Calculated properties

Al2GaBP4(11-20) surface in P3m1, thickness t = 3.7 Å
functional: DFT-HSE06
electron affinity: 3.66 eV

IrSr3N3 in P6_3/m, neutral interstitial O, calculated in a cell of 28 atoms
functional: rMS-RPBEl
density of states within about 0.4 eV of the Fermi level: 0.581 states/eV per atom

ReKF6 in R-3m
functional: DFT-PBEsol
density of states within about 0.4 eV of the Fermi level: 0.516 states/eV per atom
spin polarisation near the Fermi level: 99.87 %
largest spin moment on one atom: 1.595 μB

ZrCrCN in R3m
functional: DFT-PBEsol
remark: not the ground state
elastic constant C12: 135.9 GPa
elastic constant C13: 135.2 GPa
elastic constant C33: 413.6 GPa
elastic constant C44: 174.4 GPa
largest spin moment on one atom: 1.962 μB
Poisson's ratio (Hill average): 0.223

Lu2SiO5 in P21/c, Na substituting for Lu (site 2 of 2), 1 in 8
functional: mBEEF
remark: doubtful: it includes the strain energy of another functional's geometry
substitution energy: 9.10 eV

AlCu7(11-20) surface in R-3m, thickness t = 5.2 Å
functional: DFT-r2SCAN
work function: 4.29 eV

Y3Si in Pnma, (010) surface, 9.0 Å film
functional: DFT-r2SCAN
mean distance to the nearest neighbour: 2.904 Å
distance between the film's outermost nuclei: 7.898 Å
shortest distance between two atoms: 2.860 Å

ZnSrAsF, (100)-cut slab, ca. 8 Å thick
functional: DFT-r2SCAN
ionization potential: 3.77 eV

Pd2AuSe3 in P-3m1, Cu substituting for Au, 1 in 6
functional: DFT-r2SCAN
lattice constant a: 7.401 Å
lattice constant c: 5.023 Å
mean distance from the doped site to its 6 nearest neighbours: 2.742 Å
change in volume per atom: -0.773 %

FeBa3Sb2O6(10-10) surface in P-3m1, thickness t = 15.0 Å
functional: DFT-HSE06
remark: not the ground state; doubtful: it includes the strain energy of another functional's geometry
surface energy: 0.40 J/m²

TlLaI, Sr dopant on a La site in a sheet, sublattice concentration 1/8
functional: PBEsol+D3
remark: doubtful
net spin moment of the cell: 0.000 μB
largest spin moment on one atom: 0.000 μB

MgHgSi2P4 in I-4, Ag substituting for Mg, 1 in 8
functional: HSE12s
computed widest gap near the Fermi level: 1.488 eV
net spin moment of the cell: 1 μB
largest spin moment on one atom: 0.126 μB